DFT results

Q: What does vdW-DF3-opt1 give for CsIBr2 in R-3m?
A: The formation enthalpy is -1.36 eV atom⁻¹.

Task: estimate the vdW-DF3-opt1 result for Cu₄Al in P3̄m1, no. 164 (remark: doubtful: it includes the strain energy of another functional's geometry).
Answer: formation enthalpy -0.02 eV atom⁻¹

Q: What does LDA give for TaRhSi in Pnma (remark: doubtful: it includes the strain energy of another functional's geometry)?
A: The formation enthalpy is -0.87 eV atom⁻¹.

Q: What does GGA-PBEsol give for YNiGa₂ in Cmcm, no. 63?
A: The formation enthalpy is -0.70 eV atom⁻¹.

Q: What does r²SCAN give for indium(III) sulfide in Imm2, no. 44?
A: The formation enthalpy is -0.74 eV atom⁻¹.
As measured, In2S3 (I41/amd) has a formation enthalpy of -355.6 kJ/mol (298 K).

Q: What does PET-MAD-S 1.6 (machine-learned potential) give for HfV₆Ge₆ in P6/mmm, no. 191?
A: The formation enthalpy is -0.44 eV atom⁻¹.

Q: What does r2SCAN+D3(BJ) give for a sheet of YZnPS in R-3m (1 layer)?
A: The formation enthalpy is -1.38 eV atom⁻¹.

Q: What does GGA-PBEsol give for ordered Ta₀.₇₅Nb₀.₂₅Rh₃ in Im3̄m, no. 229?
A: The formation enthalpy is -0.60 eV atom⁻¹.

Task: estimate the PET-OMat-S (machine-learned potential) result for EuZnIn in Imm2, no. 44.
Answer: formation enthalpy -0.43 eV atom⁻¹

Q: What does MACE-MPA-0 (machine-learned potential) give for Hf2Ta2TeSe in Imma (remark: doubtful: it includes the strain energy of another functional's geometry)?
A: The formation enthalpy is -0.62 eV atom⁻¹.

Task: estimate the GGA-PBEsol result for Sr₃HfFe₂O₉ in P3̄m1, no. 164.
Answer: formation enthalpy -2.47 eV atom⁻¹

Task: estimate the HSE06 result for Zn3As2O8 in P-1 (remark: doubtful: it includes the strain energy of another functional's geometry).
Answer: formation enthalpy -1.44 eV atom⁻¹

Task: estimate the HSE06 result for PdNb₂Se₆ in C2/m, no. 12 (remark: doubtful: it includes the strain energy of another functional's geometry).
Answer: formation enthalpy -0.83 eV atom⁻¹

Task: estimate the MS-B86bl result for In₃Ga₃N₃PAs₂ in P1, no. 1 (remark: doubtful: it includes the strain energy of another functional's geometry).
Answer: formation enthalpy 0.15 eV atom⁻¹

Q: What does AM05 give for Ca₃Cu₆As₃Sb₂P in P31m, no. 157 (remark: doubtful: it includes the strain energy of another functional's geometry)?
A: The formation enthalpy is -0.37 eV atom⁻¹.

Q: What does rVV10 give for a freestanding sheet of TaMoS₃Se in Pmc2₁, no. 26 (1-layer-thick film)?
A: The formation enthalpy is -0.87 eV atom⁻¹.

Task: estimate the WC result for β-magnesium molybdate (remark: doubtful: it includes the strain energy of another functional's geometry).
Answer: formation enthalpy -2.33 eV atom⁻¹
In the lab, MgMoO4 (C2/m) shows a formation enthalpy of -341.2 kcal/mol (298 K, EMF).

Q: What does r2SCAN+D3(BJ) give for Pt₂PdTe₆ in P3̄1m, no. 162?
A: The formation enthalpy is -0.40 eV atom⁻¹.

Task: estimate the MS1 result for Rb₂ZrBr₃Cl₃ in Fmm2, no. 42.
Answer: formation enthalpy -1.95 eV atom⁻¹

Task: estimate the GGA-PBEsol result for C54 titanium disilicide in Fddd, no. 70.
Answer: formation enthalpy -0.66 eV atom⁻¹
In the lab, it shows a formation enthalpy of -42.9 kcal/mol (298 K).

Q: What does HSE06 give for Ag₂Cu₃ in P4/nmm, no. 129 (remark: doubtful: it includes the strain energy of another functional's geometry)?
A: The formation enthalpy is 0.05 eV atom⁻¹.

Task: estimate the r²SCAN result for Li₄ScIn₃Te₈ in C2/m, no. 12.
Answer: formation enthalpy -0.82 eV atom⁻¹

Task: estimate the HSE06 result for Co₃NiS₈ in C2/m, no. 12 (remark: doubtful: it includes the strain energy of another functional's geometry).
Answer: formation enthalpy -0.26 eV atom⁻¹

Task: estimate the PET-OMat-S (machine-learned potential) result for Ti₃AgTe₆ in R3̄, no. 148 (remark: doubtful: it relaxed to a cell whose proportions differ from the given one's by over 8%).
Answer: formation enthalpy -0.61 eV atom⁻¹